First-principles data

crystal	symmetry	method	result
FeCoSn2	P6/mmm, hexagonal	MACE-MPA-0 (machine-learned potential)	shear modulus (Hill average) 63.96 GPa; Young's modulus (Hill average) 163.3 GPa; elastic constant C11 215.4 GPa; elastic constant C12 101.3 GPa; elastic constant C13 55.16 GPa; elastic constant C33 243.1 GPa
Cs4RhPtF12	P-3m1, trigonal	PW91	largest spin moment on one atom 0.652 μB